Ca4GeS5 (I4) was studied in PET-MAD-S 1.6 (machine-learned potential), where its elastic constant C$_{44}$ equals 25.24 GPa, its ν$_{VRH}$ equals 0.226, its polycrystalline longitudinal elastic wave velocity v$_l$ equals 5.893 km/s, its v$_t$ (polycrystal) equals 3.506 km/s and its Debye temperature (elastic) equals 406.6 K. Co2AlSi (Fm-3m) (-0.8% biaxial strain in the (110) plane) was studied in HSE06, where its computed energy gap equals 0.00 eV. Within PBEsol, GeSi4C5 (I-4) is found to have an ε$_s$ of 10.6. CdMn$_2$O$_4$Zn (I-42m) was studied in PBEsol (remark: not the ground state), where its density ρ equals 5.488 g/cm^3, its mean nearest-neighbor separation equals 2.016 Å, its lattice parameter a equals 4.779 Å, its unit-cell parameter c equals 9.320 Å and its mean distance between the manganese site and the 4 closest atoms equals 2.025 Å.